Relaxed structures from a DFT study of Pd at the coincidence interface of Rh(111) with Ti-terminated TiN(111)

They can include metastable forms and reference structures, such as a clean host or a free molecule. Learned potentials proposed many of the starting structures, and made any amorphous part.

A periodic cell (N39PdRh95Ti52), relaxed in r2SCAN with the first 42 atoms held:
187
Lattice="10.7495 0 0 -5.3747 9.3093 0 5.3747 -3.1031 22.6404" pbc="T T T"
N -0.007 6.211 18.443
N 8.236 -2.382 18.465
N 11.131 -1.672 18.489
N 14.062 -0.972 18.465
N 6.213 -0.243 18.474
N 9.096 0.505 18.489
N 11.999 1.18 18.489
N 4.157 1.887 18.52
N 7.029 2.67 18.52
N 9.928 3.368 18.465
N 2.043 4.051 18.474
N 4.915 4.766 18.52
N 7.847 5.515 18.474
Ti 10.742 0.004 19.644
Ti 12.8 -2.107 19.669
Ti 4.987 -1.451 19.657
Ti 7.885 -0.723 19.669
Ti 2.906 0.68 19.663
Ti 5.868 1.402 19.665
Ti 8.7 2.19 19.663
Ti 11.541 2.843 19.669
Ti 3.639 3.527 19.665
Ti 6.594 4.395 19.665
Ti 9.505 5.058 19.657
Ti 1.61 5.716 19.657
Ti 4.495 6.453 19.663
Rh 3.951 -0.752 21.787
Rh 6.628 -0.761 21.791
Rh 9.431 -0.79 21.755
Rh 12.085 -0.733 21.755
Rh 8.003 1.464 21.804
Rh 10.709 1.537 21.755
Rh 2.626 1.647 21.804
Rh 9.418 3.81 21.787
Rh 1.387 3.95 21.791
Rh 8.087 6.134 21.791
Rh -0.007 6.211 21.763
Rh 5.473 6.212 21.804
Rh 2.733 6.264 21.787
Rh 5.28 1.582 21.918
Rh 6.732 3.795 21.918
Rh 4.089 3.946 21.918
Rh -0.03 1.545 1.42
Rh 8.062 1.538 1.407
Rh 2.661 1.562 1.408
Rh 5.387 1.557 1.405
Rh -1.392 3.879 1.447
Rh 1.299 3.862 1.441
Rh 4.014 3.869 1.405
Rh 6.703 3.902 1.404
Rh 2.706 6.179 1.444
Rh 5.382 6.227 1.409
Rh -2.694 6.258 1.436
Rh 1.378 8.516 1.437
Rh 4.047 8.524 1.422
Rh -4.035 8.566 1.422
Rh -1.335 8.578 1.444
Rh -0.006 6.214 1.482
Rh 1.332 0.789 3.611
Rh 4.028 0.797 3.61
Rh 6.714 0.781 3.608
Rh 9.395 0.775 3.612
Rh -0.024 3.102 3.617
Rh 2.677 3.108 3.611
Rh 5.368 3.11 3.603
Rh 8.042 3.107 3.612
Rh -1.363 5.441 3.623
Rh 1.34 5.426 3.624
Rh 4.036 5.428 3.613
Rh 6.709 5.442 3.61
Rh -2.694 7.783 3.617
Rh 0.002 7.771 3.624
Rh 2.697 7.754 3.618
Rh 5.376 7.765 3.612
Rh 2.685 0.013 5.806
Rh 5.382 0.007 5.783
Rh 8.065 0.015 5.804
Rh 10.741 0.007 5.809
Rh 1.33 2.322 5.801
Rh 4.019 2.333 5.788
Rh 6.721 2.345 5.788
Rh 9.395 2.338 5.804
Rh 2.676 4.645 5.796
Rh -0.017 4.654 5.79
Rh 5.358 4.657 5.805
Rh 8.04 4.673 5.795
Rh -1.355 7 5.789
Rh 1.347 6.985 5.789
Rh 4.025 6.986 5.804
Rh 6.699 7.001 5.8
Rh -0.008 6.214 7.935
Rh 4.047 -0.764 7.974
Rh 6.762 -0.783 7.97
Rh 9.408 -0.783 8.012
Rh 12.094 -0.753 8.011
Rh 2.675 1.556 8.005
Pd 5.392 1.57 8.018
Rh 8.072 1.575 8.008
Rh 10.724 1.561 8.012
Rh 1.317 3.852 7.971
Rh 4.01 3.881 7.992
Rh 6.699 3.925 7.992
Rh 9.358 3.911 7.978
Rh 2.679 6.17 7.978
Rh 5.352 6.202 8.008
Rh 8.03 6.247 7.971
Rh 1.271 5.382 10.142
Rh -1.37 5.531 10.146
Rh 0.074 7.748 10.131
Rh 9.403 0.747 10.305
Rh 1.303 0.807 10.306
Rh 4.105 0.778 10.293
Rh 6.788 0.761 10.298
Rh -0.111 3.114 10.255
Rh 2.631 3.063 10.262
Rh 5.37 3.114 10.322
Rh 8.022 3.188 10.261
Rh 3.975 5.377 10.268
Rh 6.694 5.513 10.274
Rh 2.733 7.676 10.255
Rh 5.399 7.787 10.303
Rh -2.648 7.86 10.256
Ti 4.87 -1.394 12.393
Ti 7.829 -0.669 12.396
Ti 10.741 0.002 12.415
Ti 2.852 0.727 12.39
Ti 5.75 1.46 12.41
Ti 8.681 2.115 12.388
Ti 0.863 2.864 12.395
Ti 3.751 3.602 12.403
Ti 6.603 4.261 12.404
Ti 9.514 4.924 12.393
Ti 1.721 5.789 12.395
Ti 4.57 6.473 12.392
Ti 7.411 7.128 12.396
N 0.445 4.551 13.538
N -1.669 6.648 13.538
N 1.204 7.43 13.537
N 9.486 -1.172 13.569
N 12.388 -0.498 13.569
N 4.522 0.25 13.586
N 7.423 0.98 13.597
N 10.353 1.681 13.568
N 2.499 2.39 13.592
N 5.366 3.107 13.619
N 8.262 3.803 13.584
N 3.317 5.267 13.584
N 6.182 5.95 13.594
Ti -0.009 6.21 14.743
Ti 11.144 -1.674 14.792
Ti 3.29 -0.962 14.775
Ti 6.188 -0.228 14.774
Ti 9.09 0.496 14.792
Ti 11.993 1.19 14.792
Ti 4.132 1.906 14.788
Ti 7.024 2.639 14.788
Ti 9.927 3.342 14.774
Ti 2.07 4.064 14.772
Ti 4.945 4.775 14.788
Ti 7.845 5.484 14.773
Ti 2.883 6.94 14.774
N 12.802 -2.154 16.025
N 4.952 -1.432 16.014
N 7.844 -0.702 16.025
N 10.742 0.004 16.029
N 2.891 0.709 16.035
N 5.783 1.439 16.046
N 8.682 2.162 16.035
N 11.58 2.868 16.024
N 3.714 3.581 16.046
N 6.604 4.302 16.046
N 9.505 5.016 16.013
N 1.645 5.736 16.013
N 4.529 6.45 16.035
Ti 6.602 -1.899 17.273
Ti 9.491 -1.181 17.267
Ti 12.395 -0.487 17.267
Ti 4.547 0.235 17.287
Ti 7.445 0.97 17.285
Ti 10.341 1.682 17.267
Ti 2.477 2.378 17.284
Ti 5.368 3.108 17.316
Ti 8.265 3.834 17.286
Ti 0.415 4.542 17.272
Ti 3.29 5.254 17.287
Ti 6.182 5.975 17.284
Ti 9.086 6.679 17.272

A periodic cell (N39PdRh95Ti52), relaxed in r2SCAN with the first 42 atoms held:
187
Lattice="10.7495 0 0 -5.3747 9.3093 0 5.3747 -3.1031 22.6404" pbc="T T T"
N -0.007 6.211 18.443
N 8.236 -2.382 18.465
N 11.131 -1.672 18.489
N 14.062 -0.972 18.465
N 6.213 -0.243 18.474
N 9.096 0.505 18.489
N 11.999 1.18 18.489
N 4.157 1.887 18.52
N 7.029 2.67 18.52
N 9.928 3.368 18.465
N 2.043 4.051 18.474
N 4.915 4.766 18.52
N 7.847 5.515 18.474
Ti 10.742 0.004 19.644
Ti 12.8 -2.107 19.669
Ti 4.987 -1.451 19.657
Ti 7.885 -0.723 19.669
Ti 2.906 0.68 19.663
Ti 5.868 1.402 19.665
Ti 8.7 2.19 19.663
Ti 11.541 2.843 19.669
Ti 3.639 3.527 19.665
Ti 6.594 4.395 19.665
Ti 9.505 5.058 19.657
Ti 1.61 5.716 19.657
Ti 4.495 6.453 19.663
Rh 3.951 -0.752 21.787
Rh 6.628 -0.761 21.791
Rh 9.431 -0.79 21.755
Rh 12.085 -0.733 21.755
Rh 8.003 1.464 21.804
Rh 10.709 1.537 21.755
Rh 2.626 1.647 21.804
Rh 9.418 3.81 21.787
Rh 1.387 3.95 21.791
Rh 8.087 6.134 21.791
Rh -0.007 6.211 21.763
Rh 5.473 6.212 21.804
Rh 2.733 6.264 21.787
Rh 5.28 1.582 21.918
Rh 6.732 3.795 21.918
Rh 4.089 3.946 21.918
Rh -0.029 1.547 1.424
Rh 8.062 1.538 1.408
Rh 2.662 1.562 1.409
Rh 5.388 1.557 1.405
Rh -1.391 3.879 1.444
Rh 1.298 3.862 1.438
Rh 4.015 3.868 1.406
Rh 6.704 3.902 1.405
Rh 2.707 6.179 1.445
Rh 5.383 6.226 1.409
Rh -2.693 6.257 1.437
Rh 1.378 8.517 1.437
Rh 4.047 8.523 1.424
Rh -4.033 8.566 1.424
Rh -1.333 8.578 1.443
Rh -0.006 6.212 1.481
Rh 1.335 0.79 3.611
Rh 4.031 0.798 3.612
Rh 6.715 0.781 3.61
Rh 9.396 0.775 3.612
Rh -0.023 3.101 3.618
Rh 2.681 3.108 3.612
Rh 5.369 3.11 3.604
Rh 8.04 3.105 3.613
Rh -1.361 5.439 3.623
Rh 1.341 5.426 3.624
Rh 4.037 5.425 3.613
Rh 6.712 5.44 3.611
Rh -2.692 7.783 3.618
Rh 0.003 7.772 3.623
Rh 2.699 7.754 3.618
Rh 5.378 7.765 3.612
Rh 2.682 0.01 5.804
Rh 5.385 0.01 5.801
Rh 8.072 0.012 5.802
Rh 10.744 0.007 5.81
Rh 1.333 2.319 5.803
Rh 4.03 2.328 5.802
Rh 6.715 2.342 5.802
Rh 9.396 2.335 5.804
Rh -0.013 4.641 5.775
Rh 2.676 4.646 5.801
Rh 5.361 4.659 5.801
Rh 8.045 4.675 5.801
Rh -1.364 7.006 5.775
Rh 1.36 6.993 5.775
Rh 4.028 6.986 5.804
Rh 6.701 6.999 5.802
Pd -0.006 6.215 7.936
Rh 9.41 -0.784 8.01
Rh 12.096 -0.751 8.011
Rh 4.052 -0.724 7.98
Rh 6.761 -0.739 7.975
Rh 2.701 1.554 8.006
Rh 5.393 1.573 7.997
Rh 8.051 1.579 8.007
Rh 10.724 1.558 8.011
Rh 1.337 3.831 7.975
Rh 4.024 3.858 7.996
Rh 6.689 3.902 7.996
Rh 9.348 3.888 7.98
Rh 2.707 6.169 7.979
Rh 5.355 6.199 8.007
Rh 8.009 6.242 7.975
Rh 1.277 5.38 10.15
Rh -1.365 5.529 10.157
Rh 0.082 7.742 10.154
Rh 2.734 7.677 10.25
Rh 9.403 0.747 10.304
Rh 1.306 0.803 10.304
Rh 4.107 0.774 10.271
Rh 6.788 0.771 10.275
Rh -0.105 3.114 10.25
Rh 2.634 3.055 10.275
Rh 5.371 3.111 10.298
Rh 8.026 3.188 10.27
Rh 3.98 5.374 10.27
Rh 6.691 5.51 10.277
Rh 5.402 7.787 10.304
Rh -2.641 7.854 10.252
Ti 4.869 -1.391 12.393
Ti 7.827 -0.672 12.395
Ti 10.74 0.002 12.414
Ti 2.85 0.733 12.389
Ti 5.748 1.46 12.404
Ti 8.681 2.114 12.388
Ti 0.861 2.865 12.396
Ti 3.75 3.602 12.403
Ti 6.605 4.261 12.404
Ti 9.509 4.924 12.392
Ti 1.72 5.787 12.393
Ti 4.57 6.473 12.391
Ti 7.41 7.129 12.396
N 0.442 4.551 13.538
N -1.671 6.649 13.539
N 1.203 7.429 13.538
N 9.484 -1.172 13.568
N 12.388 -0.496 13.568
N 4.521 0.252 13.585
N 7.421 0.979 13.594
N 10.352 1.681 13.568
N 2.498 2.392 13.593
N 5.366 3.107 13.616
N 8.261 3.801 13.586
N 3.317 5.267 13.585
N 6.182 5.95 13.594
Ti -0.01 6.21 14.742
Ti 11.144 -1.673 14.791
Ti 3.289 -0.96 14.775
Ti 6.186 -0.227 14.773
Ti 9.088 0.495 14.79
Ti 11.992 1.19 14.791
Ti 4.132 1.908 14.786
Ti 7.022 2.638 14.787
Ti 9.926 3.342 14.775
Ti 2.069 4.064 14.772
Ti 4.945 4.775 14.787
Ti 7.843 5.484 14.774
Ti 2.883 6.94 14.774
N 12.802 -2.153 16.024
N 4.951 -1.431 16.014
N 7.843 -0.702 16.024
N 10.742 0.004 16.029
N 2.891 0.71 16.034
N 5.783 1.439 16.046
N 8.681 2.161 16.034
N 11.58 2.868 16.024
N 3.714 3.581 16.046
N 6.604 4.301 16.046
N 9.505 5.016 16.014
N 1.644 5.737 16.013
N 4.529 6.45 16.034
Ti 6.601 -1.899 17.273
Ti 9.491 -1.181 17.267
Ti 12.395 -0.487 17.267
Ti 4.547 0.236 17.287
Ti 7.445 0.969 17.284
Ti 10.34 1.682 17.267
Ti 2.476 2.378 17.284
Ti 5.368 3.108 17.316
Ti 8.265 3.834 17.286
Ti 0.415 4.542 17.273
Ti 3.29 5.253 17.287
Ti 6.181 5.975 17.284
Ti 9.086 6.679 17.272

A periodic cell (N39PdRh95Ti52), relaxed in r2SCAN with the first 42 atoms held:
187
Lattice="10.7495 0 0 -5.3747 9.3093 0 5.3747 -3.1031 22.6404" pbc="T T T"
N -0.007 6.211 18.443
N 8.236 -2.382 18.465
N 11.131 -1.672 18.489
N 14.062 -0.972 18.465
N 6.213 -0.243 18.474
N 9.096 0.505 18.489
N 11.999 1.18 18.489
N 4.157 1.887 18.52
N 7.029 2.67 18.52
N 9.928 3.368 18.465
N 2.043 4.051 18.474
N 4.915 4.766 18.52
N 7.847 5.515 18.474
Ti 10.742 0.004 19.644
Ti 12.8 -2.107 19.669
Ti 4.987 -1.451 19.657
Ti 7.885 -0.723 19.669
Ti 2.906 0.68 19.663
Ti 5.868 1.402 19.665
Ti 8.7 2.19 19.663
Ti 11.541 2.843 19.669
Ti 3.639 3.527 19.665
Ti 6.594 4.395 19.665
Ti 9.505 5.058 19.657
Ti 1.61 5.716 19.657
Ti 4.495 6.453 19.663
Rh 3.951 -0.752 21.787
Rh 6.628 -0.761 21.791
Rh 9.431 -0.79 21.755
Rh 12.085 -0.733 21.755
Rh 8.003 1.464 21.804
Rh 10.709 1.537 21.755
Rh 2.626 1.647 21.804
Rh 9.418 3.81 21.787
Rh 1.387 3.95 21.791
Rh 8.087 6.134 21.791
Rh -0.007 6.211 21.763
Rh 5.473 6.212 21.804
Rh 2.733 6.264 21.787
Rh 5.28 1.582 21.918
Rh 6.732 3.795 21.918
Rh 4.089 3.946 21.918
Rh -0.028 1.546 1.421
Rh 8.064 1.538 1.408
Rh 2.663 1.562 1.409
Rh 5.389 1.557 1.405
Rh -1.39 3.878 1.442
Rh 1.299 3.862 1.438
Rh 4.016 3.868 1.406
Rh 6.706 3.901 1.405
Rh 2.707 6.179 1.445
Rh 5.384 6.227 1.409
Rh -2.691 6.257 1.437
Rh 1.379 8.516 1.438
Rh 4.049 8.524 1.421
Rh -4.033 8.566 1.422
Rh -1.332 8.578 1.444
Rh -0.005 6.211 1.48
Rh 1.336 0.789 3.61
Rh 4.032 0.796 3.611
Rh 6.718 0.78 3.609
Rh 9.398 0.775 3.61
Rh -0.019 3.103 3.619
Rh 2.682 3.108 3.61
Rh 5.371 3.11 3.604
Rh 8.044 3.105 3.613
Rh -1.358 5.441 3.625
Rh 1.344 5.426 3.624
Rh 4.039 5.427 3.613
Rh 6.713 5.441 3.609
Rh -2.689 7.782 3.616
Rh 0.006 7.772 3.623
Rh 2.699 7.753 3.618
Rh 5.38 7.765 3.612
Rh 2.686 0.009 5.801
Rh 5.389 0.014 5.796
Rh 8.074 0.011 5.802
Rh 10.746 0.006 5.809
Rh 1.336 2.32 5.801
Rh 4.032 2.327 5.802
Rh 6.72 2.341 5.801
Rh 9.4 2.336 5.803
Rh 2.683 4.644 5.797
Rh -0.012 4.654 5.789
Rh 5.363 4.661 5.803
Rh 8.044 4.672 5.795
Rh -1.349 7 5.788
Rh 1.353 6.986 5.791
Rh 4.03 6.985 5.804
Rh 6.704 6.999 5.802
Rh -0.002 6.211 7.933
Rh 4.068 -0.761 7.961
Rh 6.753 -0.76 7.976
Rh 9.412 -0.785 8.009
Rh 12.102 -0.751 8.013
Rh 2.692 1.557 7.992
Rh 5.401 1.57 7.983
Rh 8.055 1.581 8.005
Rh 10.727 1.56 8.009
Rh 1.323 3.851 7.967
Rh 4.027 3.855 7.996
Rh 6.694 3.9 7.991
Rh 9.364 3.91 7.978
Rh 2.687 6.169 7.975
Rh 5.359 6.199 8.005
Rh 8.037 6.244 7.968
Rh 1.285 5.379 10.132
Rh -1.358 5.53 10.142
Rh 0.102 7.726 10.152
Rh -2.646 7.842 10.247
Rh 9.413 0.748 10.306
Rh 1.305 0.804 10.306
Pd 4.123 0.779 10.261
Rh 6.819 0.764 10.273
Rh -0.101 3.112 10.252
Rh 2.626 3.072 10.269
Rh 5.384 3.13 10.301
Rh 8.032 3.19 10.266
Rh 3.984 5.374 10.265
Rh 6.705 5.51 10.271
Rh 2.747 7.677 10.253
Rh 5.41 7.785 10.304
Ti 4.868 -1.404 12.396
Ti 7.825 -0.674 12.395
Ti 10.733 0.003 12.417
Ti 2.821 0.729 12.413
Ti 5.767 1.465 12.405
Ti 8.68 2.117 12.389
Ti 0.858 2.863 12.398
Ti 3.751 3.604 12.399
Ti 6.606 4.262 12.406
Ti 9.511 4.925 12.392
Ti 1.716 5.789 12.394
Ti 4.566 6.475 12.391
Ti 7.406 7.129 12.395
N 0.442 4.551 13.538
N -1.674 6.648 13.54
N 1.202 7.428 13.541
N 9.481 -1.172 13.57
N 12.385 -0.494 13.57
N 4.522 0.253 13.565
N 7.422 0.98 13.596
N 10.348 1.681 13.572
N 2.497 2.391 13.593
N 5.366 3.107 13.616
N 8.261 3.803 13.587
N 3.314 5.267 13.584
N 6.18 5.951 13.594
Ti -0.011 6.208 14.744
Ti 11.145 -1.67 14.791
Ti 3.291 -0.959 14.773
Ti 6.18 -0.227 14.768
Ti 9.085 0.495 14.792
Ti 11.988 1.191 14.797
Ti 4.133 1.906 14.783
Ti 7.022 2.64 14.789
Ti 9.925 3.344 14.776
Ti 2.069 4.062 14.771
Ti 4.944 4.776 14.786
Ti 7.843 5.485 14.774
Ti 2.881 6.939 14.776
N 12.802 -2.152 16.025
N 4.95 -1.431 16.013
N 7.841 -0.702 16.024
N 10.739 0.004 16.031
N 2.891 0.71 16.033
N 5.782 1.439 16.044
N 8.681 2.162 16.035
N 11.579 2.869 16.026
N 3.714 3.581 16.044
N 6.603 4.302 16.046
N 9.504 5.017 16.014
N 1.644 5.736 16.013
N 4.528 6.45 16.034
Ti 6.601 -1.898 17.272
Ti 9.491 -1.182 17.268
Ti 12.395 -0.487 17.268
Ti 4.547 0.236 17.287
Ti 7.444 0.969 17.284
Ti 10.339 1.682 17.268
Ti 2.477 2.378 17.284
Ti 5.367 3.108 17.315
Ti 8.264 3.834 17.287
Ti 0.415 4.542 17.273
Ti 3.289 5.253 17.287
Ti 6.18 5.975 17.285
Ti 9.086 6.679 17.272

A periodic cell (N39PdRh95Ti52), relaxed in r2SCAN with the first 42 atoms held:
187
Lattice="10.7495 0 0 -5.3747 9.3093 0 5.3747 -3.1031 22.6404" pbc="T T T"
N -0.007 6.211 18.443
N 8.236 -2.382 18.465
N 11.131 -1.672 18.489
N 14.062 -0.972 18.465
N 6.213 -0.243 18.474
N 9.096 0.505 18.489
N 11.999 1.18 18.489
N 4.157 1.887 18.52
N 7.029 2.67 18.52
N 9.928 3.368 18.465
N 2.043 4.051 18.474
N 4.915 4.766 18.52
N 7.847 5.515 18.474
Ti 10.742 0.004 19.644
Ti 12.8 -2.107 19.669
Ti 4.987 -1.451 19.657
Ti 7.885 -0.723 19.669
Ti 2.906 0.68 19.663
Ti 5.868 1.402 19.665
Ti 8.7 2.19 19.663
Ti 11.541 2.843 19.669
Ti 3.639 3.527 19.665
Ti 6.594 4.395 19.665
Ti 9.505 5.058 19.657
Ti 1.61 5.716 19.657
Ti 4.495 6.453 19.663
Rh 3.951 -0.752 21.787
Rh 6.628 -0.761 21.791
Rh 9.431 -0.79 21.755
Rh 12.085 -0.733 21.755
Rh 8.003 1.464 21.804
Rh 10.709 1.537 21.755
Rh 2.626 1.647 21.804
Rh 9.418 3.81 21.787
Rh 1.387 3.95 21.791
Rh 8.087 6.134 21.791
Rh -0.007 6.211 21.763
Rh 5.473 6.212 21.804
Rh 2.733 6.264 21.787
Rh 5.28 1.582 21.918
Rh 6.732 3.795 21.918
Rh 4.089 3.946 21.918
Rh -0.029 1.546 1.422
Rh 8.062 1.538 1.409
Rh 2.662 1.562 1.41
Rh 5.388 1.557 1.405
Rh -1.39 3.879 1.445
Rh 1.297 3.862 1.439
Rh 4.015 3.868 1.406
Rh 6.704 3.901 1.406
Rh 2.706 6.179 1.446
Rh 5.383 6.227 1.41
Rh -2.693 6.258 1.438
Rh 1.378 8.516 1.438
Rh 4.048 8.524 1.422
Rh -4.035 8.566 1.422
Rh -1.334 8.577 1.445
Rh -0.006 6.212 1.479
Rh 1.334 0.789 3.613
Rh 4.029 0.796 3.612
Rh 6.716 0.78 3.61
Rh 9.396 0.775 3.613
Rh -0.022 3.102 3.618
Rh 2.679 3.107 3.611
Rh 5.369 3.109 3.605
Rh 8.042 3.105 3.613
Rh -1.361 5.44 3.625
Rh 1.341 5.426 3.626
Rh 4.036 5.428 3.613
Rh 6.711 5.441 3.61
Rh -2.692 7.783 3.618
Rh 0.003 7.773 3.625
Rh 2.697 7.754 3.618
Rh 5.377 7.766 3.614
Rh 2.682 0.01 5.806
Rh 5.384 0.014 5.797
Rh 8.071 0.012 5.804
Rh 10.743 0.007 5.812
Rh 1.332 2.32 5.805
Rh 4.028 2.327 5.802
Rh 6.717 2.341 5.802
Rh 9.396 2.335 5.807
Rh 2.679 4.645 5.796
Rh -0.014 4.654 5.789
Rh 5.36 4.662 5.801
Rh 8.042 4.673 5.796
Rh -1.353 7 5.789
Rh 1.349 6.987 5.79
Rh 4.028 6.986 5.807
Rh 6.701 7 5.804
Rh -0.006 6.214 7.935
Rh 6.751 -0.763 7.971
Rh 9.409 -0.784 8.011
Rh 12.096 -0.751 8.012
Rh 4.062 -0.748 7.976
Rh 2.701 1.557 8.012
Rh 5.39 1.562 7.982
Rh 8.047 1.579 8.013
Rh 10.724 1.56 8.012
Rh 1.321 3.851 7.97
Rh 4.015 3.866 7.981
Rh 6.699 3.905 7.981
Rh 9.362 3.91 7.977
Rh 2.68 6.172 7.976
Rh 5.356 6.197 8.012
Rh 8.034 6.246 7.971
Rh 1.277 5.381 10.137
Rh -1.365 5.527 10.144
Rh 0.079 7.742 10.139
Rh 6.793 0.746 10.277
Rh 1.308 0.802 10.304
Rh 4.098 0.759 10.265
Rh 9.404 0.75 10.305
Rh -0.107 3.114 10.261
Rh 2.611 3.064 10.277
Pd 5.371 3.111 10.289
Rh 8.044 3.187 10.265
Rh 3.972 5.39 10.263
Rh 6.709 5.526 10.277
Rh 2.734 7.677 10.26
Rh 5.4 7.786 10.305
Rh -2.641 7.855 10.262
Ti 4.87 -1.395 12.396
Ti 7.829 -0.674 12.403
Ti 10.74 0.002 12.419
Ti 2.85 0.733 12.39
Ti 5.753 1.441 12.415
Ti 8.68 2.114 12.389
Ti 0.86 2.864 12.404
Ti 3.732 3.606 12.414
Ti 6.618 4.274 12.415
Ti 9.512 4.926 12.396
Ti 1.717 5.788 12.396
Ti 4.57 6.473 12.392
Ti 7.411 7.131 12.404
N 0.441 4.551 13.542
N -1.669 6.65 13.543
N 1.204 7.428 13.542
N 9.486 -1.173 13.573
N 12.389 -0.494 13.573
N 4.522 0.25 13.588
N 7.421 0.978 13.598
N 10.35 1.68 13.573
N 2.497 2.392 13.597
N 5.367 3.107 13.6
N 8.262 3.803 13.589
N 3.315 5.267 13.588
N 6.183 5.95 13.598
Ti -0.009 6.21 14.747
Ti 11.144 -1.674 14.795
Ti 3.291 -0.959 14.777
Ti 6.187 -0.231 14.778
Ti 9.088 0.495 14.794
Ti 11.993 1.191 14.795
Ti 4.135 1.91 14.785
Ti 7.019 2.639 14.786
Ti 9.924 3.343 14.777
Ti 2.066 4.065 14.777
Ti 4.946 4.771 14.785
Ti 7.846 5.486 14.779
Ti 2.883 6.938 14.777
N 12.803 -2.152 16.026
N 4.951 -1.431 16.016
N 7.843 -0.703 16.026
N 10.742 0.004 16.03
N 2.892 0.71 16.035
N 5.783 1.439 16.046
N 8.681 2.162 16.035
N 11.579 2.867 16.026
N 3.715 3.581 16.046
N 6.603 4.301 16.046
N 9.505 5.016 16.016
N 1.644 5.737 16.015
N 4.529 6.449 16.035
Ti 6.602 -1.899 17.274
Ti 9.491 -1.181 17.268
Ti 12.394 -0.487 17.268
Ti 4.547 0.236 17.287
Ti 7.445 0.97 17.285
Ti 10.341 1.682 17.269
Ti 2.477 2.377 17.285
Ti 5.368 3.108 17.317
Ti 8.265 3.834 17.286
Ti 0.414 4.542 17.274
Ti 3.291 5.253 17.287
Ti 6.18 5.975 17.285
Ti 9.086 6.679 17.273
